Q: What does PBEsol on r2SCAN geometries give for dissolved Li in Ni2Al3 [P-3m1] (rich limits set by the pure elements or spontaneous vacancies, ignoring other compounds) (remark: the same calculation in r2SCAN missed its lab check; this route is in doubt)?
A: The equilibrium activation energy of diffusion by Ni vacancies, from its most stable site (Ni-rich) is 5.74 eV, the equilibrium activation energy of diffusion by Al vacancies, from its most stable site (Ni-rich) is 2.75 eV, the equilibrium activation energy of diffusion by Ni vacancies, from its most stable site (Al-rich) is 2.93 eV and the equilibrium activation energy of diffusion by Al vacancies, from its most stable site (Al-rich) is 5.11 eV.

Q: What does PBEsol on r2SCAN geometries give for dissolved Na in Ni3Si [Pm-3m] (rich limits set by the pure elements or spontaneous vacancies, ignoring other compounds) (remark: the same calculation in r2SCAN missed its lab check; this route is in doubt)?
A: The equilibrium activation energy of diffusion by Ni vacancies, from its most stable site (Ni-rich) is 3.39 eV and the equilibrium activation energy of diffusion by Ni vacancies, from its most stable site (Si-rich) is 1.82 eV.

Q: What does PBEsol on r2SCAN geometries give for V dissolved in Ni<sub>2</sub>Si (nickel silicide) [Pnma, no. 62] (chemical potentials bounded by the elemental phases or spontaneous vacancy formation, competing compounds not considered) (remark: the same calculation in r2SCAN missed its lab check)?
A: The equilibrium activation energy of diffusion by Ni vacancies, from its most stable site (Ni-rich) is 3.64 eV and the equilibrium activation energy of diffusion by Ni vacancies, from its most stable site (Si-rich) is 1.76 eV.